First-principles data

Compound; Symmetry; System; Method; Remark; Result
amorphous Ga2O3; -; O atom (bonded to 3 Ga at 1.85 to 1.90 Å) (the lower in coupling of 2 such), sample 1, generated by quenching, no defect introduced; r2SCAN meta-GGA; "such values missed their lab check; a learned potential made the glass"; "¹⁷O quadrupolar coupling constant C_Q 5.14 MHz; asymmetry parameter of the nuclear quadrupole interaction 0.44"
the reaction MoOCl4* → MoOCl3* + Cl* on Si-terminated tetragonal MoSi2(112) precovered with 19.4 Mo per nm²; -; 1.24 nm² cell; harmonic transition-state theory on optB88-vdW//rev-vdW-DF2; "the same calculation in rev-vdW-DF2 missed its lab check on clean surfaces' barriers; the saddle has no imaginary mode on a rigid slab; an earlier saddle may be higher; may be too fast, as any rise to the separated fragments isn't counted"; log10 of the reaction probability per incident gas molecule at 300 °C 0.0
dititanium nitride; P42/mnm; Ru diffusing by the vacancy mechanism, substitutional on the Ti site, paired with V_Ti; PBEsol on r2SCAN geometries; "not checked against measurements; activation energies built on it missed their lab check"; "barrier to long-range 3D migration 2.92 eV; peak energy of the highest impurity–vacancy exchange step, measured from the most strongly bound impurity–vacancy pair 2.92 eV"
interstitial O in a non-crystalline In-Ga-Zn mixed oxide (In:Ga:Zn = 1:2:1 by moles of metal); -; charge 0, as a peroxide ion, with O bonded to Zn at 2.00 Å, Zn at 2.03 Å, Zn at 2.14 Å, and O bonded to Ga at 2.03 Å; r2SCAN meta-GGA; a learned potential made the glass; "d(O–O) 1.497 angstrom; wavenumber of the highest harmonic normal mode of the defect in a frozen host 857 cm⁻¹; mean q_Bader of that O -0.72 e"